First-principles data

We ran r2SCAN+rVV10 with HSE06 band edges on P-6m2 WC(11-20) on R-3c CaCO3(0001) (remark: this method failed a lab check: a barrier's change between two metals on one substrate) and found that its electron barrier is 3.63 eV and its hole barrier is 3.51 eV. We ran r2SCAN+rVV10 with HSE06 band edges on Li2S(110) (Fm-3m) on a RbErS2(10-14) (R-3m) substrate, coincidence cell 2 (remark: 4f levels left out) and found that its valence offset (film less substrate) is -0.323 eV and its conduction offset (film less substrate) is 0.839 eV.